{"compound": "cubic perovskite AgMgF3", "method": "HSE06", "computed least direct gap [eV]": 4.93}
{"compound": "KMo2O5", "space_group": "C2/m", "method": "r²SCAN", "density [g/cm³]": 5.07, "energy above competing phases [meV/atom]": 138, "cohesive energy [eV/atom]": 5.34, "states at Fermi level [per eV per atom]": 0.22}
{"compound": "BeGa2GeN4", "space_group": "Pmn21", "method": "r²SCAN", "formation energy [eV/atom]": -0.69}
{"compound": "Sr4Zr3N5", "space_group": "R-3m", "method": "r²SCAN", "volume [Å³/atom]": 18.2}
{"compound": "PtSnS4 (01-13)", "space_group": "P-3m1", "method": "r2SCAN+rVV10", "surface energy [J/m2]": 0.71}
{"compound": "MgIrO4", "space_group": "P21/c", "system": "neutral O monovacancy (V_O), O-rich", "method": "r²SCAN", "formation energy [eV]": 1.96}
{"compound": "Cu3GaAl10O18", "space_group": "C2/m", "method": "r²SCAN", "electrons' distance to the next band at their edge [eV]": 0.98, "holes' least distance to the next band, among the states near their edge [eV]": 0.00, "hole mass in the lightest direction [mₑ]": 2.21, "distance from the holes' edge to the other spin's [eV]": 0.00, "holes' distance to the next band at their edge [eV]": 0.00}
{"compound": "CuAlSeS", "space_group": "I212121", "method": "r2SCAN+rVV10", "formation energy [eV/atom]": -0.84}